At the DFT (r2SCAN) level, interstitial H near the interface of monoclinic HfO2(001) on amorphous SiO2 (0.5 Å into the amorphous SiO2 from interface 1, bonded to 1 O at charge +1, bonded to 2 Hf at charge -1) (remark: one site in one model; its depth differs with its charge; the same calculation in HSE06 missed its lab check) shows a height of the +1/-1 charge-state transition level above the valence band maximum of monoclinic HfO2 of 3.47 eV.